Within r²SCAN+rVV10, AgAuSnSe4 (space group Imma) is found to have a CIELAB lightness L* of 61, a CIELAB a* of 6, a b* coordinate in CIELAB colour space of 3 and a C* (CIELAB color) of 7.
MgNi2Si (space group P6_3/mmc) was studied in r2SCAN meta-GGA, where its CIELAB lightness L* equals 81, its CIELAB a* equals -4, its b* coordinate in CIELAB colour space equals 15 and its C* (CIELAB color) equals 15.
Within r2SCAN meta-GGA, ScRuH (space group Pmma) is found to have a CIELAB lightness L* of 75, a CIELAB a* of 2, a b* coordinate in CIELAB colour space of 4 and a C* (CIELAB color) of 4.
Within r²SCAN+rVV10, thulium tritelluride (space group Cmcm) is found to have a CIELAB lightness L* of 76, a CIELAB a* of 9, a b* coordinate in CIELAB colour space of 28 and a C* (CIELAB color) of 29.
Mg3Ga2Sn (space group P4/mmm) was studied in r2SCAN meta-GGA, where its CIELAB lightness L* equals 88, its CIELAB a* equals 6, its b* coordinate in CIELAB colour space equals -2 and its C* (CIELAB color) equals 6.
BaNi4Sb2 (space group R-3m) was studied in r2SCAN meta-GGA, where its CIELAB lightness L* equals 71, its CIELAB a* equals 7, its b* coordinate in CIELAB colour space equals 7 and its C* (CIELAB color) equals 10.
Within r2SCAN meta-GGA, YPd4Al3 (space group R-3m) is found to have a CIELAB lightness L* of 85, a CIELAB a* of 2, a b* coordinate in CIELAB colour space of 19 and a C* (CIELAB color) of 19.
SrMg2Zn4 (space group I4/mmm) was studied in r2SCAN meta-GGA, where its CIELAB lightness L* equals 89, its CIELAB a* equals -2, its b* coordinate in CIELAB colour space equals 0.00 and its C* (CIELAB color) equals 2.
LaRhGa2 (space group Cmmm) was studied in r2SCAN meta-GGA, where its CIELAB lightness L* equals 76, its CIELAB a* equals 7, its b* coordinate in CIELAB colour space equals 5 and its C* (CIELAB color) equals 8.
Within r2SCAN meta-GGA, In2AsSe (space group R-3m) is found to have a CIELAB lightness L* of 69, a CIELAB a* of -4, a b* coordinate in CIELAB colour space of -14 and a C* (CIELAB color) of 14.
TiCuIn2 (space group P4/mmm) was studied in r2SCAN meta-GGA, where its CIELAB lightness L* equals 74, its CIELAB a* equals -1, its b* coordinate in CIELAB colour space equals 5 and its C* (CIELAB color) equals 5.
CuAu5Bi4 (space group I4) was studied in r2SCAN meta-GGA, where its CIELAB lightness L* equals 88, its CIELAB a* equals 0.00, its b* coordinate in CIELAB colour space equals 5 and its C* (CIELAB color) equals 6.
Within r2SCAN meta-GGA, Ca2Zn3In (space group Cm) is found to have a CIELAB lightness L* of 85, a CIELAB a* of -1, a b* coordinate in CIELAB colour space of 6 and a C* (CIELAB color) of 6.
Ca12Cu6In (space group Im-3) was studied in r2SCAN meta-GGA, where its CIELAB lightness L* equals 84, its CIELAB a* equals -6, its b* coordinate in CIELAB colour space equals 12 and its C* (CIELAB color) equals 13.
Within r2SCAN meta-GGA, Ti5VC3 (space group C2/m) is found to have a CIELAB lightness L* of 74, a CIELAB a* of -1, a b* coordinate in CIELAB colour space of 0.00 and a C* (CIELAB color) of 1.
Within r2SCAN meta-GGA, ScMg3Ir8 (space group P3m1) is found to have a CIELAB lightness L* of 84, a CIELAB a* of -3, a b* coordinate in CIELAB colour space of 4 and a C* (CIELAB color) of 5.
Within r2SCAN meta-GGA, Sr3Ni6As2P4 (space group Immm) is found to have a CIELAB lightness L* of 70, a CIELAB a* of 6, a b* coordinate in CIELAB colour space of 14 and a C* (CIELAB color) of 16.
Within r2SCAN meta-GGA, trigonal barium disilicide (space group P-3m1) is found to have a CIELAB lightness L* of 70, a CIELAB a* of 0.00, a b* coordinate in CIELAB colour space of 1 and a C* (CIELAB color) of 1.
SbAsP2 (space group R3m) was studied in r²SCAN+rVV10, where its CIELAB lightness L* equals 78, its CIELAB a* equals -3, its b* coordinate in CIELAB colour space equals 1 and its C* (CIELAB color) equals 3.
Sc5CS5 (space group C2/m) was studied in r2SCAN meta-GGA, where its CIELAB lightness L* equals 60, its CIELAB a* equals 0.00, its b* coordinate in CIELAB colour space equals 2 and its C* (CIELAB color) equals 2.
Within r²SCAN+rVV10, Cm2Sb (space group I4/mmm) is found to have a CIELAB lightness L* of 70, a CIELAB a* of 2, a b* coordinate in CIELAB colour space of -2 and a C* (CIELAB color) of 3.
CaPt5Si3 (space group Cmcm) was studied in r2SCAN meta-GGA, where its CIELAB lightness L* equals 75, its CIELAB a* equals 1, its b* coordinate in CIELAB colour space equals 4 and its C* (CIELAB color) equals 4.
Within r2SCAN meta-GGA, Mg6AgSn (space group P-6m2) is found to have a CIELAB lightness L* of 92, a CIELAB a* of -2, a b* coordinate in CIELAB colour space of 1 and a C* (CIELAB color) of 2.
Within r2SCAN meta-GGA, Ca2Pt4InSb3 (space group P-4m2) is found to have a CIELAB lightness L* of 76, a CIELAB a* of -3, a b* coordinate in CIELAB colour space of 16 and a C* (CIELAB color) of 16.